## a-Hf2Si2O5N2, reaction Hf-O + H2 → Hf-H + H-O of one molecule with one Hf-O bond, local environment of one bond selected as typical: 2.11 Å long, 4 O and 2 N on the attacked Hf, 1 Si and 2 Hf on the outgoing O, whose other bonds lie at 97° and 100° to it
PBE0-D3(BJ) on r2SCAN+rVV10 geometries results
remark: barely checked against measurements; a learned potential made the glass; other bonds change too; probably about 0.2 eV too low, to judge by coupled cluster on molecules; the search is unsure in glasses with a metal
transition-state energy (relative to the free gas and the empty glass): 2.52 eV